With r²SCAN+rVV10, we obtain for interstitial N at the coincidence interface of NiAl(110) with two sheets of graphene (area per solute 1.04 nm², commensurate at 9:20 surface cells, twist angle of 30°, in-plane strains of 0.8% and -1.2% in the graphene) (remark: the same calculation in r2SCAN missed its lab check; an idealized interface, with no sites tried inside the graphene) a Rice-Wang change in the work of separation per solute atom (negative if embrittling) (solute on the graphene fracture surface) of 4.79 eV and a change in the work of separation per area (solute on the graphene fracture surface) of 0.74 J/m². Calculations on a C atom (bonded to 2 H, C and Si) of intact adsorbed Si(nPr)Cl3 on hydroxyl-covered monoclinic HfO₂(-111) with OH densities of 2.3 nm⁻² (terminal) and 2.3 nm⁻² (bridging) (adsorption density 0.76 nm⁻²) with r²SCAN ΔSCF on r²SCAN+rVV10 geometries (remark: not checked against measurements; at best metastable, as a reacted form is lower) yield a core-level C 1s binding-energy shift (relative to C bonded to 2 H, C and Si in gaseous Si(nPr)Cl3) of -1.28 eV, an initial-state part of the C 1s shift (relative to C bonded to 2 H, C and Si in gaseous Si(nPr)Cl3) of -0.32 eV and a final-state (screening) part of the C 1s shift (relative to C bonded to 2 H, C and Si in gaseous Si(nPr)Cl3) of -0.96 eV. With ωB97M-V//ωB97X-D3(BJ), we obtain for the protonolysis reaction PtCl₂(CO)₂ + CH₃CH(CH₃)OH → Pt(CH₃CH(CH₃)O)Cl(CO)₂ + HCl in the gas phase a Eckart tunneling factor at the highest transition state (100 °C) of 1, a Eckart tunneling factor at the highest transition state (200 °C) of 1, a Eckart tunneling factor at the highest transition state (300 °C) of 1 and a Eckart tunneling factor at the highest transition state (400 °C) of 1. With rev-vdW-DF2, we obtain for detachment of CH₂CHCHCH₂ from surface-bound Ru(CH₂CHCHCH₂), with both CH₂CHCHCH₂ and Ru staying adsorbed, on Ru(10-11) a Ru-C distance in the transition state (breaking bond) of 2.24 Å, a magnitude of the transition state's imaginary frequency (rigid slab) of 192 cm-1, a net Bader charge on the adsorbate in the transition state of -0.40 e and a zero-point correction to the forward barrier of -0.06 eV. Calculations on the reaction CCO* → CO* + C* on Mo(110) with RPBE//rev-vdW-DF2 yield an activation barrier from the adsorbed reactant of 0.64 eV. With r²SCAN+rVV10, we obtain for F adatom on the bare α-MoO₃(010) surface (0.77/nm² coverage) (remark: not checked against measurements) an adsorption energy (negative if bound) of -0.88 eV and an adsorption energy (against half a free F2 molecule) of -0.02 eV. With LAK ΔSCF on r²SCAN geometries, we obtain for an O atom (neighbours Zn at 1.91 Å (which has 4 O), Zn at 1.95 Å (4 O), Zn at 2.00 Å (4 O), Ga at 2.08 Å (5 O)) in a-Ga-Zn-O (cation ratio Ga:Zn = 1:5) (undefected host, quenched structure no. 1) (remark: not checked against measurements; a learned potential made the glass) a core-level O 1s binding-energy shift (relative to its element's mean in the defect-free film) of -0.29 eV. With B2GP-PLYP-D3(BJ)//ωB97X-D3(BJ), we obtain for the gas-phase dissociative ionization e⁻ + CoMe(CO)3 → CoMe(CO)2⁺ + CO + 2 e⁻ (remark: not checked against measurements; the double hybrid and the other functionals disagree; a ground state's spin is unsure; spin-contaminated) a thermochemical threshold energy at 0 K of 9.96 eV. With LAK + Boltzmann transport with a constant mean free path, we obtain for Na₂CdSn (P6₃/mmc) (after r2SCAN structural relaxation) (remark: the same calculation in r2SCAN missed its lab check; its Fermi surface is small, so slight doping could change this greatly; so anisotropic that a polycrystal's value can lie far from the mean) an apparent carrier density from the size of the mean Hall coefficient at 295 K of 0.0374 ×10²² cm⁻³ and a Hall mobility at 295 K per nm of mean free path of 4.70 cm²/(V s). Calculations on the gas-phase dissociative ionization e⁻ + TaCl4(OSiMe3) → TaCl3(OSiMe3)⁺ + Cl + 2 e⁻ with r²SCAN-D4//ωB97X-D3(BJ) (remark: not checked against measurements) yield a thermochemical threshold energy at 0 K of 10.11 eV. With r2SCAN, we obtain for a Zn atom (bonded to 4 O; 2.06 Å from the defect) at an O vacancy holding one H (charge +1; as H on metal; the missing O was bonded to 4 Zn; nearest metals Zn at 2.1 Å, Zn at 2.3 Å, Zn at 2.4 Å, Zn at 2.6 Å and Zn at 3.3 Å) in amorphous oxide with a metal composition of In:Ga:Zn = 1:1:4 (remark: not checked against measurements; a learned potential made the glass; includes a lasting rearrangement of the glass; without the cell's charged background, about 0.2 eV higher per unit of positive charge; with the core hole its sign may differ) an initial-state Zn 1s binding-energy shift (relative to its element's mean in the defect-free film) of -0.01 eV and an initial-state Zn 1s binding-energy shift (relative to the same atom without the defect) of 0.28 eV. With rev-vdW-DF2, we obtain for the elementary step CNH₂* → CNH* + H* at the Co/Si-terminated (100) surface of CoSi (remark: this method missed its lab check) an activation barrier from the adsorbed reactant of 0.78 eV. Calculations on the reaction O-H* + MoO2Cl2 → O-MoO2Cl* + HCl (first ligand exchange) on hydroxylated rutile SnO₂(110) at terminal and bridging OH coverages of 4.7 and 4.7 per nm² (A = 1.29 nm² per surface cell) with transition-state theory on rev-vdW-DF2//r²SCAN+rVV10 (remark: r2SCAN+rVV10 missed its lab check on barriers; sensitive to the slab's thickness) yield a log10 of the rate constant of crossing the barrier in s⁻¹ (from the adsorbed state, 300 °C) of 9.6 and a log10 of the rate constant of crossing the barrier in s⁻¹ (from the adsorbed state, 400 °C) of 10.2. With HSE06, we obtain for an O vacancy near the interface, SiO₂ on Si₃N₄ (2-coordinated site (all Si) in amorphous SiO₂, 0.4 Å away from interface 1) (remark: one site in one model) a net spin moment (charge state +1) of 1 μB, a shortest distance across the vacancy, Si-Si (charge state +1) of 2.80 Å and a largest Hirshfeld spin of one atom, on Si (charge state +1) of 0.32 μB. With PBEsol, we obtain for a Nᵢ center in Pt₂Al₃ (P-3m1) (remark: not checked against measurements) a formation energy relative to that of N's most stable site (extreme Pt-rich limit, where a native defect costs no energy) of 0.00 eV, a formation energy relative to that of N's most stable site (extreme Al-rich limit, where a native defect costs no energy) of 1.83 eV and a formation energy relative to that of N's most stable site (chemical potentials midway between their two extremes) of 0.71 eV. With RPA@PBEsol//r²SCAN+rVV10, we obtain for SiMe3Cl adsorbed on TiN(111), with a full layer of O in the places of the next N, and H on one O in three (associative (non-dissociative) adsorption at 1.08 nm⁻²) (remark: not checked against measurements; an idealized termination) an adsorption energy (negative if bound) of -0.50 eV.